Simulation summary

DFT-r2SCAN run on ZnIr₄Nb₅ (P4/mmm, no. 123), V_Nb⁰ (site 1 of 3), 40-atom host supercell, chemical potentials taken from the elemental phases finished: formation energy = 2.3 eV
r2SCAN+rVV10 run on CuK₄RbSb₂ (R-3m, no. 166), Oᵢ⁰, 32-atom host supercell, chemical potentials taken from the elemental phases finished: formation energy = -2.4 eV
PET-MAD-S 1.6 (machine-learned potential) run on ordered GeSe₀.₂₅Te₀.₇₅ (Cm, no. 8), V_Te⁰ (site 1 of 3), 32-atom host supercell, chemical potentials taken from the elemental phases finished: formation energy = 2.4 eV
DFT (LDA) run on Ca2AsI (R-3m), neutral F interstitial, 28-atom cell, from the pure elements (remark: doubtful: it includes the strain energy of another functional's geometry) finished: formation energy = -3.3 eV
DFT-HSE06 run on GaAgBr₂I₂ (P1, no. 1), Ga_Br⁰ (site 1 of 2), 30-atom host supercell, chemical potentials taken from the elemental phases finished: formation energy = 2.5 eV
DFT-HSE06 run on InIr₂Sc (Fm-3m, no. 225), Sc_In⁰, 32-atom host supercell, chemical potentials taken from the elemental phases (remark: doubtful: it includes the strain energy of another functional's geometry) finished: formation energy = -1.6 eV
MACE-MPA-0 (machine-learned potential) run on Zr₆ScN₈ (Fm-3m, no. 225), Nᵢ⁰, 30-atom host supercell, chemical potentials taken from the elemental phases finished: formation energy = 2.6 eV
DFT-HSE06 run on ThNa₂As₂ (P-3m1, no. 164), V_Na⁰, 45-atom host supercell, chemical potentials taken from the elemental phases (remark: doubtful: it includes the strain energy of another functional's geometry) finished: formation energy = 2.0 eV
r2SCAN+SOC run on AlZnBa₄ (P4/mmm, no. 123), V_Zn⁰, 24-atom host supercell, chemical potentials taken from the elemental phases (remark: doubtful: it includes the strain energy of another functional's geometry) finished: formation energy = 0.9 eV
MACE-MPA-0 (machine-learned potential) run on Pt₂SnHfS₈ (P1, no. 1), Cuᵢ⁰, 24-atom host supercell, chemical potentials taken from the elemental phases (remark: doubtful: it includes the strain energy of another functional's geometry) finished: formation energy = 0.1 eV
SevenNet-0 (machine-learned potential) run on In₃VMg₂S₈ (R-3m, no. 166), Vac_S⁰ (next to 2 In, 1 Mg and 1 V), 28-atom host supercell, chemical potentials taken from the elemental phases finished: formation energy = 1.9 eV
DFT-r2SCAN run on Pb2SnS2Te (P-3m1), neutral Sn-on-Pb antisite, 24-atom cell, from the pure elements finished: formation energy = 0.3 eV